Simulation summary

HfTi2O (Cmmm), (100) surface, 6.9 Å film
functional: r2SCAN+D3(BJ)
vacuum work function: 4.0 eV

BaTaSe3 (10-10) (#194), d_slab = 6.1 Å
functional: DFT-PBEsol
vacuum work function: 3.2 eV

HfTa4Nb5 (101) (#123), d_slab = 12.9 Å
functional: DFT-r2SCAN
vacuum work function: 3.7 eV

Sc2NiAl4Si2, (001)-oriented film, ~9 Å thick, indexed on the ordered crystal's axes
functional: DFT (LDA)
vacuum work function: 3.5 eV

HfTaCN (R-3m), (11-20) surface, 6.3 Å film
functional: DFT-r2SCAN
vacuum work function: 3.6 eV

La2CuSi (11-20) (#160), d_slab = 6.3 Å
functional: HISS
vacuum work function: 3.0 eV

VMn2Ga (110) (#225), d_slab = 8.1 Å
functional: DFT-r2SCAN
remark: doubtful
vacuum work function: 4.4 eV

CrPtNi3 (010) (#12), d_slab = 3.6 Å
functional: DFT-r2SCAN
vacuum work function: 5.0 eV

Pu2Rh2In (100) (#127), d_slab = 7.4 Å
functional: DFT-PBEsol
vacuum work function: 3.2 eV

CoNi2Ga6 (10-10) (#164), d_slab = 13.8 Å
functional: DFT-r2SCAN
vacuum work function: 4.4 eV

NbPtGe (001) (#62), d_slab = 11.2 Å
functional: DFT-r2SCAN
vacuum work function: 4.5 eV

AgIn, (100) film, about 13 Å thick (on the ordered crystal's own axes)
functional: DFT-HSE06
vacuum work function: 4.0 eV

WPt4Cu3 (100) (#139), d_slab = 3.9 Å
functional: DFT (LDA)
vacuum work function: 5.3 eV

Cr (Im-3m), (311) surface, 11.5 Å film
functional: DFT (LDA)
vacuum work function: 4.3 eV
experiment: Cr (Im-3m): work function = 4.44 eV (photoelectric)

V3B3C (001) (#63), d_slab = 7.4 Å
functional: r2SCAN-L
vacuum work function: 4.4 eV

TiNbMo5 (010) (#42), d_slab = 11.2 Å
functional: DFT-r2SCAN
vacuum work function: 4.5 eV

Zr3Mn2Au (110) (#123), d_slab = 6.7 Å
functional: DFT-r2SCAN
remark: doubtful
vacuum work function: 4.0 eV

SrInP (110) (#129), d_slab = 9.1 Å
functional: vdW-DF-C09
vacuum work function: 3.5 eV

ScPtNiSn (110) (#216), d_slab = 6.8 Å
functional: DFT-HSE06
vacuum work function: 3.9 eV

TaRhSi (100) (#62), d_slab = 9.5 Å
functional: DFT-PBEsol
vacuum work function: 4.8 eV

CuZn2Al, (100) film, about 9 Å thick (on the ordered crystal's own axes), with Au for the outermost Al
functional: MS-PBEl
vacuum work function: 4.7 eV

YCu3P2 (001) (#12), d_slab = 19.0 Å
functional: DFT-HSE06
vacuum work function: 2.4 eV

ordered W0.25Mo0.75Ru (11-20) (#187), d_slab = 5.5 Å
functional: DFT-PBEsol
vacuum work function: 4.5 eV

Y2Pd2In (P4/mbm), (100) surface, 11.5 Å film
functional: MS-B86bl
vacuum work function: 3.1 eV

SrCa4Ag2 (001) (#11), d_slab = 8.2 Å
functional: DFT-r2SCAN
vacuum work function: 2.6 eV

inverse Heusler Fe2CoGe (110), d_slab = 8.0 Å
functional: r2SCAN+rVV10
vacuum work function: 4.7 eV

Ta5W4Ru, (110)-oriented film, thickness ≈ 9 Å, Co substituted for the outermost Ru
functional: DFT-r2SCAN
vacuum work function: 4.8 eV

orthorhombic Cu2GeSe3 (010), d_slab = 17.5 Å
functional: r2SCAN+D3(BJ)
vacuum work function: 4.8 eV

Sn3CuO4, arsenic at the oxygen position (As(O)) (next to 1 Cu) in a sheet, doped with 12.5% arsenic
functional: DFT-r2SCAN
vacuum work function: 5.0 eV

IrNi3CuAl5 (110) (#99), d_slab = 4.1 Å
functional: DFT-HSE06
vacuum work function: 4.8 eV

Ag4Cu (C2/m), (001) surface, 11.4 Å film
functional: DFT-PBEsol
remark: doubtful: the k-mesh, or the interpolation on it, may be too coarse
vacuum work function: 4.3 eV

Ga2SnBi2 (101) (#139), d_slab = 7.5 Å
functional: DFT-HSE06
vacuum work function: 4.1 eV